Computed values

With HSE06, we obtain for the (010) surface of ScBi3O6 (P21/c) (12.3 Å film) (remark: doubtful: the cell may not be fully relaxed) an ionization potential of 6.1 eV. Calculations on a (110)-oriented surface of Cu2 Ge1 Hg1 S2 Te2 (#42) (8.7 Å thick) with HSE06 (remark: doubtful: the cells may differ in a second way, such as a distortion that only some of them made, so their differences needn't come from the stated change) yield an ionization potential of 5.1 eV. Calculations on the (100) surface of LaFe2AlO6 (Imm2) (5.6 Å film) with r2SCAN yield an ionization potential of 4.6 eV. Calculations on a (110)-oriented surface of Cu1 Ga1 O1 S1 (#14) (8.9 Å thick) with r2SCAN+rVV10 yield an ionization potential of 5.6 eV.